DFT results

GeInTe3(100) slab in #11, 11.1 Å thick film
functional: hybrid DFT (HSE06)
calculated bandgap energy: 0.00 eV

ZrTiSe2Te2 in P3m1, neutral Te-on-Se antisite (next to 3 Zr), 24-atom cell, from the pure elements
functional: DFT (LDA)
remark: doubtful: it includes the strain energy of another functional's geometry
formation enthalpy: 0.76 eV

MnRhAs in P63mc, (11-20) surface, 6.0 Å film
functional: hybrid DFT (HSE06)
electron work function: 4.62 eV

NbZn5Zr4 in #123
functional: PET-MAD-S 1.6 (machine-learned potential)
mean atomic volume: 17.8 A^3/atom

Al3Au3La(100) slab in #59, 8.8 Å thick film
functional: DFT (r2SCAN)
DOS near EF (about ±0.2 eV): 0.432 states/eV per atom

HfMoN in #156
functional: hybrid DFT (HSE06)
DOS near EF (about ±0.4 eV): 0.271 states/eV per atom

TiMoAlC in P63mc
functional: DFT (r2SCAN)
lattice parameter a: 3.016 angstrom
unit-cell parameter c: 13.58 angstrom

SnPb2TeO4Br2 in Amm2
functional: DFT (PBEsol)
harmonic average of the effective mass of holes over crystal directions: 0.951 m0
VRH shear modulus G: 24.86 GPa
Young's modulus (Voigt–Reuss–Hill average): 63.92 GPa
highest phonon frequency at q = 0 for the cell used in the calculation: 580.8 cm-1
Poisson's ratio νH in the Hill approximation: 0.285
speed of sound (longitudinal, polycrystalline): 3.325 km s⁻¹

Zn7S6Se in R3m, neutral S vacancy (site 2 of 6), 42-atom cell
functional: HISS
calculated largest spacing between adjacent energy levels near the Fermi level: 2.803 eV
calculated E_LUMO − E_HOMO: 2.803 eV

HfNi6Ge6 in P6/mmm
functional: PET-OMat-S (machine-learned potential)
C44: 54.95 GPa
Poisson's ratio νH in the Hill approximation: 0.324
speed of sound (longitudinal, polycrystalline): 4.940 km s⁻¹
vt (polycrystal): 2.522 km s⁻¹
elastic-constant Debye temperature TD: 352.7 K

La4ScY4(001) slab in #139, 10.1 Å thick film
functional: DFT (PBEsol)
DOS near EF (about ±0.2 eV): 1.839 states/eV per atom

AuInTe2 in #4, selenium at the tellurium position (SeTe) (4-fold site), on 1 of 16 sublattice sites
functional: hybrid DFT (HSE06)
calculated largest spacing between adjacent energy levels near the Fermi level: 0.721 eV
calculated E_LUMO − E_HOMO: 0.721 eV

La3NZn, film, in (11-20) orientation,, film thickness ~11 Å, plane indexed on the ordered lattice
functional: SG4
DOS near EF (about ±0.2 eV): 0.925 states/eV per atom

SrPdAgGe2 in I-4m2, Ga substituting for Ge, 1 in 10
functional: DFT (r2SCAN)
substitution energy: -0.02 eV

As3GaIn5Sb3 in #8, neutral gallium self-interstitial (Ga_i), supercell size: 36 atoms, reference: pure elements
functional: MACE-MPA-0 (machine-learned potential)
formation enthalpy: 0.93 eV

Fe3Co2 in P4/mmm
functional: DFT (PBEsol)
ΔEf: -0.03 eV atom⁻¹